RPBE on rescaled r²SCAN geometries gives one sulfur atom introduced into the amorphous WN structure (mean over cells, without zero-point energy) (remark: not checked against measurements; the glass itself settled at a site, which makes this unsure; a most stable site has a host atom moved to another place, and a lower one may have been missed; a learned potential made the glass) an E_sol (most stable site, per atom, vs. triplet S2 gas) of -0.68 eV.

r2SCAN predicts that an extra F atom in amorphous W2N (in one cell, at the most stable site, with nearby atoms W 2.14, W 2.19, W 2.46, W 2.70 Å away, without zero-point energy) (remark: not checked against measurements; a cell of the glass isn't fully settled; a most stable site has a host atom moved to another place, and a lower one may have been missed; a learned potential made the glass) has an E_sol (most stable site, per atom, vs. F2 gas) of -3.36 eV.

r2SCAN gives one chlorine atom introduced into the amorphous Ti42Si8N50 structure (mean over cells, without zero-point energy) (remark: not checked against measurements; a most stable site has a host atom moved to another place, and a lower one may have been missed; the glass itself settled at a site, which makes this unsure; a site's energy may be too low, if the glass itself settled; a learned potential made the glass) an E_sol (most stable site, per atom, vs. Cl2 gas) of -2.04 eV.

r2SCAN gives one boron atom introduced into the amorphous Ru50Ta50 structure (in one cell, at the most stable site, with nearby atoms Ru 2.09, Ru 2.12, Ru 2.13, Ta 2.36, Ru 2.44, Ta 2.47, Ta 2.54, Ta 2.81 Å away, without zero-point energy) (remark: not checked against measurements; a learned potential made the glass) a solution energy per atom at the lowest-energy site, referenced to α-rhombohedral B of -1.21 eV.

r2SCAN predicts that one oxygen atom introduced into the amorphous Cu50Ta50 structure (in one cell, at the most stable site, with nearby atoms Ta 2.08, Ta 2.16, Ta 2.20, Ta 2.20, Ta 2.21 Å away, without zero-point energy) (remark: not checked against measurements; the glass itself settled at a site, which makes this unsure; a most stable site has a host atom moved to another place, and a lower one may have been missed; a learned potential made the glass) has an E_sol (most stable site, per atom, vs. triplet O2 gas) of -4.30 eV.

RPBE on rescaled r²SCAN geometries gives an extra B atom in amorphous TaN (in one cell, at the most stable site, with nearby atoms Ta 2.18, Ta 2.21, Ta 2.21, Ta 2.25, Ta 2.30, Ta 2.37 Å away, without zero-point energy) (remark: not checked against measurements; a most stable site has a host atom moved to another place, and a lower one may have been missed; a learned potential made the glass) a solution energy per atom at the lowest-energy site, referenced to α-rhombohedral B of -0.68 eV.

RPBE on rescaled r²SCAN geometries predicts that an extra C atom in amorphous Ru70Ta30 (in one cell, at the most stable site, with nearby atoms Ru 2.05, Ru 2.11, Ru 2.13, Ru 2.16, Ta 2.35, Ru 2.36, Ta 2.49 Å away, without zero-point energy) (remark: not checked against measurements; a learned potential made the glass) has a solution energy at the most stable site per atom, relative to diamond of -0.34 eV.

PBEsol on rescaled r²SCAN geometries gives one boron atom introduced into the amorphous Ti35Si22N43 structure (in one cell, at the most stable site, with nearby atoms N 1.48, Si 2.05, Si 2.14, Ti 2.26, Ti 2.33, Ti 2.52, Ti 2.88 Å away, without zero-point energy) (remark: not checked against measurements; a learned potential made the glass) a solution energy per atom at the lowest-energy site, referenced to α-rhombohedral B of 0.03 eV.